At the PBEsol (partly with r²SCAN force constants) + T-matrix and Boltzmann transport level, a vacancy on Hf's site in monoclinic HfO2 (P21/c) (charge -4, no free-carrier scattering, averaged over directions) (remark: the same calculation in r2SCAN missed its lab check on dopants that give free carriers; the defect's scattering is probably a little low; the change in the bonds probably reaches beyond the atoms calculated; the host's anharmonic force constants fit less well than usual; a lower structure may have been missed; this charge state may not be the stable one) shows a lattice thermal conductivity at 300 K for a defect concentration of 1 × 10¹⁷ cm⁻³ of 13.1 W m-1 K-1, a lattice component of the thermal conductivity at 300 K with 1 × 10¹⁸ defects per cm³ of 13.0 W m-1 K-1, a lattice thermal conductivity at 300 K for a defect concentration of 1 × 10¹⁹ cm⁻³ of 12.1 W m-1 K-1, a 300 K lattice thermal conductivity at a defect density of 1E20 cm-3 of 8.16 W m-1 K-1 and a 300 K lattice thermal conductivity at a defect density of 1E21 cm-3 of 3.44 W m-1 K-1.
At the r²SCAN-D4/SMD//B3LYP-D4 with 12 explicit outer waters level, the aqueous equilibrium [GaF5(H2O)]²⁻ + F⁻ ⇌ [GaF6]³⁻ + H2O (remark: the same calculation in ωB97M-V/SMD missed its lab check; the method's mean absolute error on like measurements is 1.9 log units) shows a log K for binding at 25 °C of 0.2.
At the HSE06 on r²SCAN geometries level, a Ga atom (neighbours O at 1.84, 1.90, 1.99, 2.05 and 2.32 Å; H at 1.95 Å; nearest metal Zn at 2.74 Å; 1.95 Å from the defect) at interstitial H (charge 0; as H on metal; nearest metals Zn at 1.8 Å, Ga at 1.9 Å, Ga at 2.8 Å, Ga at 2.8 Å and Zn at 3.1 Å) in In-Ga-Zn oxide (amorphous, 1:3:2 metal atomic ratio) (remark: a learned potential made the glass; this form is never the stable one in HSE06) shows a s-projected atomic spin population (PAW sphere) of -0.012 electrons, a p-projected spin density integrated over the atomic PAW sphere of 0.002 electrons and a d contribution to the atomic spin moment inside the PAW sphere of 0.020 electrons.
At the r²SCAN on r²SCAN+rVV10 geometries level, an Al atom (in CH3AlCl; bonded to C and Cl, and to Cl of the surface) of reacted AlMe2Cl (split into CH3AlCl2 (with Cl from the slab, with no bond to the surface) and CH3 (on Si)) on Si(100)-(2×1), with one Cl on each dimer atom (coverage 0.85 per nm²) (remark: other products may be lower) shows a ground-state Bader charge of Al of 2.31 e, a q$_{Bader}$(Al) with the core hole (hole charge included) of 2.36 e and an adsorbate Bader electron gain in the core-hole state (overstates charge transfer) of 0.36.
According to transition-state theory on r²SCAN+rVV10, the reaction Si-N + HCl → Si-Cl + H-N of one molecule with one Si-N bond in a-SiCN:H with 39 at.% H (modeled as Si$_{36}$N$_{22}$C$_{28}$H$_{54}$) (at one 1.79 Å bond picked for a low product and as typical, with the attacked Si bonded to 4 N, and the leaving N to 3 Si at angles of 112° and 127° to the bond) (remark: not checked against measurements; the glass is a bond-switching model; the highest of 3 saddles; a higher saddle may lie on the way; no tunnelling or back reaction) has a lg A at 25 °C (prefactor A in s⁻¹, incl. ZPVE contribution) of 11.8, a log10 of the first-order rate constant in s⁻¹ at 400 °C for a molecule adjacent to the bond of 5.3, a log10 of the reaction rate per bond in s⁻¹ at 400 °C, in equilibrium with the gas at 1 bar of 2.2, a lg A at 400 °C (prefactor A in s⁻¹, incl. ZPVE contribution) of 11.3, a log10 of the first-order rate constant in s⁻¹ at 900 °C for a molecule adjacent to the bond of 7.7 and a log10 of the reaction rate per bond in s⁻¹ at 900 °C, in equilibrium with the gas at 1 bar of 3.8.
According to r²SCAN+rVV10, one Al atom on free-standing monolayer 1H-MoS2 with two neighbouring empty S columns (where it lands, in a periodic sheet of 77 atoms) has a HOMO level, with the atom-side vacuum level as zero of -5.64 eV and a LUMO energy referenced to vacuum at the atom-bearing face of -5.01 eV.
At the optB88-vdW//rev-vdW-DF2 level, O2 adsorbed on Ru(0001) precovered with 1.3 PhEt per nm² (1.59 nm² cell, PhEt: ethylbenzene) (remark: the same calculation in rev-vdW-DF2 missed its lab check on clean surfaces; an adsorbed state may be short-lived) shows an adsorption energy E$_{ads}$ (negative = bound) of -2.30 eV.
According to PBEsol + SOC + Boltzmann transport, bcc W(100) with an ordered adlayer of one O atom per primitive surface cell (primitive in-plane cell) (remark: the same calculation in r2SCAN missed its lab check; the bare face reconstructs in a wider cell; the layer's order was imposed; the layer has no moiré or disorder to scatter from) has a 1 − p, with p the Fuchs specularity parameter (0 for specular reflection) of 0.319 and a (ρ − ρ$_{bulk}$)·d per surface of a thick film of 6.45 μΩ cm nm.